First-principles data

Task: estimate the r2SCAN result for C14 Ta2Ni3Si.
Answer: shear modulus 131 GPa and tensile modulus 333 GPa

Task: estimate the r²SCAN+U result for Ca8Cr3RhV4O24 (P-1).
Answer: shear modulus 103 GPa and tensile modulus 261 GPa

Q: What does r2SCAN give for Te5Se (P2/c, no. 13)?
A: The shear modulus is 6 GPa and the tensile modulus is 16 GPa.

Q: What does r2SCAN give for MgBe2O3 (Imm2, no. 44)?
A: The shear modulus is 98 GPa and the tensile modulus is 248 GPa.

Task: estimate the r²SCAN+rVV10 result for ZnGeSe3 (I-42d, no. 122).
Answer: shear modulus 23 GPa and tensile modulus 60 GPa

Task: estimate the r²SCAN+U result for LiMnF3 (R-3).
Answer: shear modulus 25 GPa and tensile modulus 67 GPa

Task: estimate the r²SCAN+rVV10 result for CsGa2Al2Sb3Te2 (P-4m2).
Answer: shear modulus 24 GPa and tensile modulus 60 GPa

Q: What does r²SCAN+rVV10 give for Cs2SnCl4 (Fmm2, no. 42)?
A: The shear modulus is 5 GPa and the tensile modulus is 13 GPa.